First-principles data

crystal; space group; case; theory; remark; result
BaMn3As3(0001); P63/m, #176; 10.2 Å slab; optB88-vdW; doubtful: it includes the strain energy of another functional's geometry; surface energy per unit area 1.09 J/m^2
URuGa; P31m; neutral Ru vacancy (next to 3 Ga and 6 U), 27-atom cell; PBEsol; doubtful; net magnetic moment of the simulation cell (spin only) 0.505 μ_B